First-principles data

TiCo4Al (space group F-43m, No. 216) by DFT (PBEsol) => ΔH_f -0.34 eV/atom
CdHgSSe (space group Pmm2, No. 25) by r2SCAN meta-GGA (remark: doubtful: it includes the strain energy of another functional's geometry) => ΔH_f -0.48 eV/atom
Sr2HfNbO6 (space group P4/mmm, No. 123) by DFT (PBE) (remark: doubtful: it includes the strain energy of another functional's geometry) => ΔH_f -3.10 eV/atom
MgCdH3F (space group Amm2, No. 38) by r2SCAN meta-GGA => ΔH_f -0.81 eV/atom